* monoclinic RhGeTe4 [#12]: r²SCAN+rVV10 states at Fermi level with spin-orbit coupling 0.41 per eV per atom
* tetragonal Ti4Pd15Au [#123]: r2SCAN states at Fermi level with spin-orbit coupling 0.29 per eV per atom
* rhombohedral Zr4Ir3 [#166]: r2SCAN states at Fermi level with spin-orbit coupling 0.55 per eV per atom, cohesive energy with spin-orbit coupling 6.75 eV/atom
* monoclinic Ta3Nb8 [#12]: r2SCAN states at Fermi level with spin-orbit coupling 1.36 per eV per atom, cohesive energy with spin-orbit coupling 6.67 eV/atom
* tetragonal Hf5Mn4Ag [#123]: r2SCAN states at Fermi level with spin-orbit coupling 0.70 per eV per atom
* orthorhombic SrAu6InSb2 [#63]: r2SCAN states at Fermi level with spin-orbit coupling 0.25 per eV per atom
* orthorhombic Sr3Rh6Bi5 [#59]: r2SCAN states at Fermi level with spin-orbit coupling 0.62 per eV per atom
* monoclinic NiBi3 [#11]: r²SCAN+rVV10 states at Fermi level with spin-orbit coupling 0.43 per eV per atom